DFT-PBEsol predicts that wurtzite ZnO with Sc on 12.5% of the cation sites and compensating vacancies on 6.25% of the cation sites (stress-free, one quasi-random Zn39Sc6O48 cell) (remark: not checked against measurements) has a kt2 (electromechanical coupling) of 12.9 %.
DFT (LDA) gives wurtzite ZnO with Ce on 2.08% of the cation sites and compensating vacancies on 2.08% of the cation sites (stress-free, one quasi-random Zn46CeO48 cell) (remark: not checked against measurements) a kt2 (electromechanical coupling) of 8.3 %.
DFT-r2SCAN gives tin-doped wurtzite ZnO (2.08% of the cation sites) with 2.08% compensating cation vacancies (fully relaxed, single Zn$_{46}$SnO$_{48}$ SQS) (remark: not checked against measurements) a kt2 (electromechanical coupling) of 10.5 %.
DFT-r2SCAN gives wurtzite GaN with Sr on 8.33% of the cation sites and Hf on 8.33% of the cation sites (stress-free, one quasi-random Ga40Sr4Hf4N48 cell) (remark: not checked against measurements) a kt2 (electromechanical coupling) of 2.2 %.
DFT-HSE06 predicts that silicon-doped wurtzite Zn$_{0.67}$Mg$_{0.33}$O (4.17% of the cation sites) with 4.17% compensating cation vacancies (fully relaxed, single Zn$_{28}$Mg$_{16}$Si$_2$O$_{48}$ SQS) (remark: not checked against measurements) has a kt2 (electromechanical coupling) of 11.9 %.
r2SCAN+rVV10 predicts that wurtzite Al0.67Sc0.33N with As on 8.33% of the anion sites (stress-free, one quasi-random Al32Sc16N44As4 cell) (remark: this method missed its lab check) has a kt2 (electromechanical coupling) of 8.6 %.
DFT (LDA) predicts that Sr and Ti co-doped wurtzite GaN (25% and 25% of cation sites, respectively) (fully relaxed, single Ga$_{24}$Sr$_{12}$Ti$_{12}$N$_{48}$ SQS) (remark: not checked against measurements) has a kt2 (electromechanical coupling) of 6.0 %.
r2SCAN+rVV10 gives wurtzite GaN with Ca on 18.8% of the cation sites and compensating vacancies on 6.25% of the N sites (stress-free, one quasi-random Ga39Ca9N45 cell) (remark: not checked against measurements) a kt2 (electromechanical coupling) of 4.6 %.
DFT-PBEsol gives wurtzite ZnS with Mg on 33.3% of the cation sites (stress-free, one quasi-random Zn32Mg16S48 cell) (remark: not checked against measurements) a kt2 (electromechanical coupling) of 1.4 %.
DFT-PBEsol predicts that Lu-doped wurtzite GaN with Lu on 33.3% of cation sites ((0001) film, biaxial strain ε = +2%, one quasi-random cation arrangement in a Ga$_{32}$Lu$_{16}$N$_{48}$ cell) (remark: not checked against measurements) has a kt2 (electromechanical coupling) of 17.7 %.